Computed values

r2SCAN on r2SCAN+rVV10 geometries gives a surface O atom (bonded to 2 Zn, and to Si of the adsorbate; 0.1 Å above the adsorbate-free surface's top heavy atom) beside reacted SiH2I2 (split into H2ISi (on O) and I (on Zn)) on pristine surface of amorphous InGaZnO4 (adsorbate coverage of 0.86 per nm²) (remark: one small patch, and a learned potential made the glass; other products may be lower) a ground-state q_Bader(O) of -1.48 e and a final-state partial charge on O from Bader analysis, including the charge of the core hole of -0.88 e.

rev-vdW-DF2 gives the Mo(C6H6)_ads → Mo_ads + C6H6_ads step on the Si-terminated Mo3Si(110) surface (remark: this method missed its lab check; a much lower path may exist; DFT didn't follow the whole path) a reaction barrier measured from the adsorbed reactant of 2.46 eV.

ωB97M-V/C-PCM//B3LYP-D4 predicts that the aqueous cleavage of the Si-N bond of Si(NH2)2-NH in the ring Si(NH2)2NH(SiH2NH)2 (a cluster model of silicon nitride) by HF with H3O⁺ (3 more waters included explicitly, 1 mol dm⁻³ etchant with its components already associated, proceeds associatively) (remark: this method missed its lab check) has a Gibbs free energy of the reactant complex relative to the separated reactants at 25 °C of -32.5 kJ mol⁻¹, a relative Gibbs energy of TS1 (Si-F formation, 25 °C, separated reactants taken as zero) of -17.3 kJ mol⁻¹, a G_rel of the 1st intermediate (adduct, T = 25 °C, referenced to separated reactants) of -92.1 kJ mol⁻¹, a free energy of the second transition state (formation of the Si–O bond) relative to the isolated reactants at 25 °C of -77.7 kJ mol⁻¹, a Gibbs free energy change from the separated reactants to the second intermediate, an adduct, at 25 °C of -94.7 kJ mol⁻¹ and a free energy of the third transition state (2 hydrogen transfers) relative to the isolated reactants at 25 °C of -69.0 kJ mol⁻¹.

ωB97M-V//ωB97X-D3(BJ) predicts that bond cleavage in gaseous HfF2Cl2⁻ yielding HfF2Cl⁻ and a neutral Cl atom (remark: not checked against measurements) has a dissociation energy D_0 of 4.83 eV.

r²SCAN predicts that C at the fcc Ir Σ5 (310)[001] symmetric tilt GB (energetically preferred interstitial position, 0.94 nm² of boundary area per solute atom) (remark: this method missed its lab check) has a segregation energy from interstitial solution in bulk iridium (negative when the solute is bound) of -1.92 eV.

PBE0-D3(BJ)//ωB97X-D3(BJ) predicts that gaseous Rh(C2H4)⁺ (triplet, cation of: (ethylene)rhodium) (remark: the singlet is spin-contaminated, so the true gap is probably about twice this) has a S–T gap E_singlet − E_triplet (without ZPVE) of 0.32 eV.

ωB97M-V/SMD//B3LYP-D4 with no outer waters gives the aqueous conversion of [Ga(C3H4N2)(OH)(H2O)4]²⁺ (octahedral, singlet, ligand bound by 1 ring N, protonated at ring N) to [Ga(C3H4N2)(OH)(H2O)3]²⁺ (trigonal bipyramidal, singlet, ligand bound by 1 ring N, protonated at ring N) (balanced by liquid water; ligand, in any protonation state: pyrazole) (remark: not checked against measurements) a standard free energy change ΔG° at 25 °C of 20.4 kJ mol⁻¹.

a mean-field microkinetic model on optB88-vdW//rev-vdW-DF2 (worse than guessing on published processes) predicts that thermal ALD of CoSi2 on Si-terminated CoSi2(111) from Co(CO)3(NO), then SiH2I2 (doses: 10 Pa for 2 s then 100 Pa for 10 s, with 5 s purges) (remark: this model missed its lab check; the model has no sink for the precursor's carbon, so any that stays limits growth; saturation is unsure, as dense layers rebuild the surface; no growth of CoSi2, with solid Si3N4 favoured; that may be false, as this functional puts deposition too far uphill) has a net growth per cycle of cobalt at a deposition temperature of 100 °C of 0.00 atoms/nm², a net growth per cycle of silicon at a deposition temperature of 100 °C of 0.00 atoms/nm², a net growth per cycle of cobalt at a deposition temperature of 400 °C of 0.00 atoms/nm² and a net growth per cycle of silicon at a deposition temperature of 400 °C of 0.00 atoms/nm².

ωB97M-V//r2SCAN+rVV10 gives the reaction C2H5* + H* → C2H6(g) (recombinative desorption) at two bonded surface atoms (Al-C2H5 and N-H) on otherwise clean AlN(10-10) surface (surface cell area 1.23 nm²) (remark: not checked against measurements) a net reaction energy to the desorbed, separated products of 1.68 eV, a reaction energy, final state = products on the surface before desorption of 1.14 eV and a desorption energy E_des (gaseous product) of 0.54 eV.

rev-vdW-DF2//r2SCAN+rVV10 predicts that the reaction Si-H* + Si2Cl6 → Si-Si(SiCl3)Cl2* + HCl (ligand exchange on a hydrogen-ended surface; SiCl3 = trichlorosilyl) on 4H-SiC(0001), with one H on each top Si atom (0.98 nm² surface cell) (remark: not checked against measurements; on the hexagonally stacked one of this polytype's two terraces) has a ΔE‡ relative to the adsorbed reactants of 3.25 eV, an ETS relative to the separated reactants of 2.85 eV, a ΔE‡_rev (adsorbed products → TS) of 2.05 eV and an effective barrier with desorption included (largest climb from any state to a later one along the reaction path) of 3.25 eV.

ωB97M-V//ωB97X-D3(BJ) gives gaseous GaCl2(NCMe) (name: (acetonitrile)dichlorogallium) (remark: not checked against measurements) an adiabatic electron affinity EA_ad (anion fragments into a weakly bound complex) of 3.08 eV.

ωB97M-V//ωB97X-D3(BJ) gives the gas-phase reaction e + IrCl → Cl⁺ + Ir + 2e (remark: not checked against measurements) a thermochemical reaction threshold ΔE(0 K) of 16.59 eV.

HISS + one-dimensional multiphonon theory with HSE06 coupling gives interstitial Mo in monoclinic HfO2 (space group P21/c) (net spin 1 μB at charge -3 and 0 μB at charge -4) (remark: one charge is never the lowest (negative U); the repulsion is overstated; such values missed their lab check badly, and real capture can be far faster) an electron capture cross-section σn at 300 K via direct multiphonon emission, defect charge q = -3 before capture of 3.2e-24 cm².

ωB97M-V//ωB97X-D3(BJ) gives the gas-phase silylation Cu(acac)2 + Si2H6 → Cu(SiH3)(acac) + SiH3OC(CH3)(CHC(CH3)(O)) (acac: acetylacetonate) an Eckart κ(T) for the highest transition state at T = 100 °C of 1, an Eckart κ(T) for the highest transition state at T = 200 °C of 1, an Eckart κ(T) for the highest transition state at T = 300 °C of 1 and an Eckart κ(T) for the highest transition state at T = 400 °C of 1.

harmonic transition-state theory on optB88-vdW//rev-vdW-DF2 predicts that the loss of one H atom from adsorbed NHN to the Ni(111) surface, leaving N2* and H* (remark: the same calculation in rev-vdW-DF2 missed its lab check on barriers) has a log10 of the forward rate constant in s⁻¹ at 200 °C of 6.8, a log10 of the forward rate constant in s⁻¹ at 300 °C of 7.9, a log10 of the forward rate constant in s⁻¹ at 400 °C of 8.7 and a log10 of the site-normalized backward rate constant in s⁻¹ at unit coverages, 300 °C of -3.2.

ωB97M-V/SMD//B3LYP-D4 gives the aqueous cleavage of the Si-O bond of Si(OH)2-O in the ring Si(OH)2O(SiH2O)4 (a cluster model of SiO2) by HF2⁻ (3 further explicit waters, etchant at 1 mol/L, associative path) (remark: this method missed its lab check) a gas-phase electronic term ΔE‡_gas of the Gibbs energy of activation at 25 °C of -98.4 kJ mol⁻¹, a continuum solvation term of the activation Gibbs energy ΔG‡ at 25 °C of 68.5 kJ mol⁻¹, a ZPE contribution to ΔG‡ at 25 °C of 13.3 kJ mol⁻¹, a thermal enthalpy contribution to the Gibbs free energy of activation at 25 °C of -5.1 kJ mol⁻¹ and a −TΔS contribution to ΔG‡ at 25 °C of 68.9 kJ mol⁻¹.

HSE06 on r2SCAN geometries gives an O atom (bonded to 1 In, 2 Ga and 1 Zn; 2.56 Å from the defect) at an O vacancy holding two H (charge 0; as two H on metals; the missing O was bonded to 2 Ga and 1 Zn; nearest metals Ga at 1.9 Å, Zn at 1.9 Å, Ga at 2.2 Å, Ga at 2.8 Å and In at 3.6 Å) in amorphous In-Ga-Zn oxide (In:Ga:Zn = 2:1:1) (remark: such values missed their lab check; a learned potential made the glass; includes a lasting rearrangement of the glass; the sign means little, as η is near 1) a ¹⁷O quadrupole coupling constant (C_Q) of 2.96 MHz.

HSE06 on r2SCAN geometries gives an O atom (of a hydroxyl; neighbours Ga at 1.91 Å (which has 5 O), Zn at 2.38 Å (5 O), In at 2.44 Å (4 O); H at 0.988 Å; 0.99 Å from the defect) at interstitial H (charge -1; as a hydroxyl; nearest metals Ga at 2.4 Å, Ga at 2.5 Å, Zn at 2.6 Å, Zn at 2.7 Å and In at 2.8 Å) in non-crystalline In–Ga–Zn oxide with [In]:[Ga]:[Zn] = 1:3:2 (remark: such values missed their lab check; a learned potential made the glass; metals trap two of the electrons, and in HSE06 such forms are almost never as stable as charge +1; the sign means little, as η is near 1) a ¹⁷O quadrupole coupling constant (C_Q) of 4.66 MHz and an electric-field-gradient (EFG) asymmetry η of 0.98.

r2SCAN+rVV10 + harmonic transition-state theory on rescaled rev-vdW-DF2 geometries and vibrations predicts that outward diffusion of B at the ferromagnetic Co(0001) surface (2.1 B/nm², most stable site at 2.15–4.3 Å depth → most stable site at depth ≤ 2.15 Å) (remark: not checked against measurements; a lower route may have been missed) has a rate constant at 200 °C expressed as log₁₀(k/s⁻¹) of -6.4, a rate constant at 300 °C expressed as log₁₀(k/s⁻¹) of -3.0 and a rate constant at 400 °C expressed as log₁₀(k/s⁻¹) of -0.6.

scalar-relativistic r2SCAN predicts that an isolated neutral In–Ba atom pair (lowest-energy electronic state found) has an energy of the highest occupied orbital at an internuclear distance of 0.35 Å of -2.75 eV, an energy of the highest occupied orbital at an internuclear distance of 0.4 Å of -3.37 eV, an energy of the highest occupied orbital at an internuclear distance of 0.45 Å of -5.93 eV, an energy of the highest occupied orbital at an internuclear distance of 0.5 Å of -6.37 eV, an energy of the highest occupied orbital at an internuclear distance of 0.6 Å of -5.05 eV and an energy of the highest occupied orbital at an internuclear distance of 0.7 Å of -3.81 eV.

PBEsol at r2SCAN's lattice predicts that the Ta_Hf-H_i associate in ordered Hf0.5Zr0.5O2 (space group Pc) (polar orthorhombic phase, Hf and Zr in alternate (001) planes, charge 0, C1 symmetry, local vibrational mode: the 3rd highest of 3) has a harmonic vibrational frequency of 1119 cm^-1.

r2SCAN-D4//ωB97X-D3(BJ) predicts that gaseous Al(NEt2) (name: (diethylamido)aluminium) (remark: not checked against measurements) has an adiabatic ionization potential of 7.34 eV.

a collision-limit estimate on ωB97M-V//PBE0-D3(BJ) predicts that the gas-phase reaction HfCl(OiPr)3 → HfCl(OiPr)2 + OiPr (remark: not checked against measurements) has a log10(k∞,max/s⁻¹) at 200 °C of -35.8, a log10(k∞,max/s⁻¹) at 300 °C of -26.1 and a log10(k∞,max/s⁻¹) at 400 °C of -19.2.

r2SCAN+rVV10 predicts that the reaction N-H* + Hf(NEtMe)4 → N-Hf(NEtMe)3* + HNEtMe (Hf(NEtMe)4 = tetrakis(ethylmethylamido)hafnium) on a-Si3N4 with 4.3 NH2/nm² and 4.3 NH/nm² (2.33 nm² surface unit cell) (remark: its edge-sharing tetrahedra may be unusually reactive; one patch of a glass that a learned potential made; the slab has a lower form) has an interatomic distance across the newly formed Hf–N bond in the relaxed product of 2.04 Å.